Q: What does LDA give for TaTe2 (Pa-3) (remark: doubtful: it includes the strain energy of another functional's geometry)?
A: The energy relative to the C2/m structure is 440.0 meV/atom.

Task: estimate the PET-OMat-S (machine-learned potential) result for tetrataenite (NiFe).
Answer: energy relative to the C2/m structure -44.49 meV/atom

Q: What does RPBE give for titanium monoxide (TiO) (P-62m, hexagonal) (remark: doubtful: it includes the strain energy of another functional's geometry)?
A: The energy relative to the C2/m structure is -36.38 meV/atom.

Q: What does GGA-PBEsol give for tantalum pentoxide (Ta2O5) (C2/m, monoclinic) (C2 starting geometry)?
A: The energy relative to the C2/m structure is 0.00 meV/atom.

Task: estimate the LAK result for Se (Pbam) (remark: doubtful: it includes the strain energy of another functional's geometry).
Answer: energy relative to the C2/m structure 18.92 meV/atom

Q: What does PBEsol+U give for anatase titanium dioxide (remark: doubtful: it includes the strain energy of another functional's geometry)?
A: The energy relative to the C2/m structure is -15.56 meV/atom.

Q: What does GGA-PBE give for alumina (Al2O3) (R-3, rhombohedral) (remark: doubtful: it includes the strain energy of another functional's geometry)?
A: The energy relative to the C2/m structure is 54.68 meV/atom.

Task: estimate the GGA-PBE result for HZO (HfZrO4) (I41/a, tetragonal).
Answer: energy relative to the C2/m structure -34.14 meV/atom

Q: What does GGA-PBE give for bismuth monoiodide (BiI) (P63/mmc, hexagonal) (remark: doubtful: it includes the strain energy of another functional's geometry)?
A: The energy relative to the C2/m structure is 710.1 meV/atom.

Task: estimate the r²SCAN result for bismuth ferrite (BiFeO3) (Pm-3m, cubic) (remark: doubtful).
Answer: energy relative to the C2/m structure 200.6 meV/atom

Task: estimate the LDA result for Ga2O3 (R3m).
Answer: energy relative to the C2/m structure 59.52 meV/atom

Q: What does optB88-vdW give for ScGaO3 (P63/mmc, hexagonal) (remark: doubtful: it includes the strain energy of another functional's geometry)?
A: The energy relative to the C2/m structure is -62.79 meV/atom.

Q: What does PET-OMat-S+D3(BJ) (machine-learned potential) give for indium monotelluride (InTe) (P-6m2, hexagonal)?
A: The energy relative to the C2/m structure is 9.87 meV/atom.

Q: What does vdW-DF-cx give for paraelectric LiNbO3 (R-3c) (remark: doubtful: it includes the strain energy of another functional's geometry)?
A: The energy relative to the C2/m structure is -34.38 meV/atom.

Task: estimate the RPBE result for ScAlN2 (I41/amd, tetragonal) (remark: doubtful: it includes the strain energy of another functional's geometry).
Answer: energy relative to the C2/m structure -12.15 meV/atom

Task: estimate the TPSS result for wolframite-type indium vanadate (remark: doubtful: it includes the strain energy of another functional's geometry).
Answer: energy relative to the C2/m structure 16.16 meV/atom

Q: What does PBE+D3 give for rhombohedral cadmium metastannate (remark: doubtful: it includes the strain energy of another functional's geometry)?
A: The energy relative to the C2/m structure is -91.64 meV/atom.

Q: What does PET-MAD-S 1.6 (machine-learned potential) give for wurtzite SiGe (P63mc)?
A: The energy relative to the C2/m structure is 24.12 meV/atom.

Task: estimate the r²SCAN result for hexagonal gadolinium oxide (P-3m1, trigonal) (remark: doubtful: it includes the strain energy of another functional's geometry).
Answer: energy relative to the C2/m structure 10.38 meV/atom

Q: What does MACE-MPA-0 (machine-learned potential) give for sodium bismuth titanate (NaBiTi2O6) (R3, rhombohedral)?
A: The energy relative to the C2/m structure is -10.83 meV/atom.

Q: What does GGA-PBEsol give for beta-LiAsSe2?
A: The energy relative to the C2/m structure is -11.80 meV/atom.

Q: What does GGA-PBEsol give for ZnSnO3 (Pnma)?
A: The energy relative to the C2/m structure is 2.10 meV/atom.

Task: estimate the r²SCAN result for cobalt monogermanide (CoGe) (P63/mmc, hexagonal) (remark: doubtful: it includes the strain energy of another functional's geometry).
Answer: energy relative to the C2/m structure 56.72 meV/atom

Q: What does GGA-PBE give for MnFe3 (P-6m2, hexagonal) (remark: doubtful: it includes the strain energy of another functional's geometry)?
A: The energy relative to the C2/m structure is -78.85 meV/atom.